Simulation summary

| compound | symmetry | functional | result |
|---|---|---|---|
| CaLa12Ni6 | Im-3 | DFT-r2SCAN | ⟨V_Bader⟩(Ca) 23.6 Å^3; ⟨V_Bader⟩(La) 32.6 Å^3; ⟨V_Bader⟩(Ni) 23.5 Å^3 |
| Fe2Co3Ga | P-3m1 | DFT-r2SCAN | formation enthalpy -0.25 eV atom⁻¹ |
| Sr3AsN | Imma | r²SCAN+rVV10 | hole mass parallel to the c-axis 0.63 m_e; mh* along a 0.68 m_e; b-axis hole mass mh,b 1.4 m_e |
| SrLa2Pt9 | #166 | DFT-r2SCAN | interband contribution to ε2 at 3 eV 13; interband contribution to ε2 at 5 eV 7.6 |
| NaTlTcCl6 | P-31c | r²SCAN+rVV10 | density of states effective mass for electrons 7.3 m_e; NC (300 K) 4.9e+20 cm^-3; energy separation to the next conduction band of the same spin 0.00 eV; effective hole mass 2.2 m_e; hole density-of-states effective mass 3.8 m_e; 300 K effective density of valence-band states NV 1.9e+20 cm^-3 |
| rock-salt LaSb | Fm-3m | r²SCAN+rVV10 | ⟨V_Bader⟩(La) 24.5 Å^3; ⟨V_Bader⟩(Sb) 45.2 Å^3 |
| Pb6AmF15 | #160 | DFT-r2SCAN | shortest Am–F bond length 2.39 Å; shortest Pb–F bond length 2.39 Å; distance between nearest fluorine atoms 2.41 Å |
| ScTiSi | P-62m | DFT-r2SCAN | ρλ product along the least favorable axis 30.1 ×10⁻¹⁶ Ω m²; current spin polarization 40 % |
| KNa2NiO2 | #14 | DFT-r2SCAN | principal EFG component Vzz at the K site 1.05 ×10²¹ V/m²; ηQ(K) 0.42; absolute value of the nuclear quadrupole coupling constant of potassium 1.54 MHz; highest-frequency K NQR line 0.791 MHz; principal EFG component Vzz at the Ni site 17.0 ×10²¹ V/m²; ηQ(Ni) 0.97 |
| C2H9BKN | #14 | r²SCAN+rVV10 | electron effective mass m* (in-plane) 0.66 m_e; density of states effective mass for electrons 0.88 m_e; NC (300 K) 2.1e+19 cm^-3; energy distance from the lowest conduction band to the next 0.26 eV; effective hole mass 8.0 m_e; hole effective mass parallel to the layers 5.5 m_e |
| LaMg5Cu2 | #71 | DFT-r2SCAN | ρλ product along the least favorable axis 17.2 ×10⁻¹⁶ Ω m² |
| CrAs2 | #58 | DFT-HSE06 | theoretical VBM–CBM gap 0.00 eV |
| RbNaLiBi | #160 | r²SCAN+rVV10 | theoretical VBM–CBM gap 0.09 eV |
| LiY2AgS4 | #10 | DFT-r2SCAN | shortest Y–S bond length 2.72 Å; shortest Li–S bond length 2.77 Å; shortest Ag–S bond length 2.79 Å |
| ErTiSi | P4/nmm | DFT-r2SCAN | wavelength of the reflectance dip 720 nm; reflectance at the dip 41 % |
| TiOsSi | Ima2 | DFT-r2SCAN | N(EF) including spin-orbit coupling 0.30 per eV per atom; cohesive energy Ec including the spin-orbit interaction 6.53 eV atom⁻¹ |
| Cs2CoPd2Se4 | #69 | r²SCAN+rVV10 | average Bader charge of Cs 0.79 e; average Bader charge of Co 0.52 e; average Bader charge of Pd 0.08 e; average Bader charge of Se -0.56 e |
| Sc3Zn4Si2 | P-62m | DFT-r2SCAN | elastic stiffness constant C11 192 GPa; elastic stiffness constant C12 45.5 GPa; elastic stiffness constant C13 65.9 GPa; elastic stiffness constant C33 184 GPa; elastic stiffness constant C44 97.2 GPa |
| Ca2Cu2Ge3 | #63 | DFT-r2SCAN | cell volume per atom 18.9 Å3/atom |
| Rb2UO2S2 | #12 | r²SCAN+rVV10 | absolute value of the nuclear quadrupole coupling constant of sulfur 8.28 MHz; highest-frequency S NQR line 4.15 MHz |
| Tl2CuRhBr6 | #225 | r²SCAN+rVV10 | occupied Rh 4d band center relative to the valence band maximum -1.82 eV; n(Br 4p) per atom summed over filled states 5.3; occupied Br 4p band center relative to the valence band maximum -2.39 eV |
| Ba2Zn6GaAl | C2/m | DFT-r2SCAN | L* (CIELAB colour) 82; a* coordinate in CIELAB color space -2; b* value 1; C* (CIELAB color) 2 |
| CaY2CuAu2In3 | #38 | DFT-r2SCAN | wavelength of the reflectance dip 490 nm; reflectance at the dip 47 % |
| Rb3Ca(PO4)2 | C2/m | DFT-r2SCAN | cell volume per atom 16.1 Å3/atom |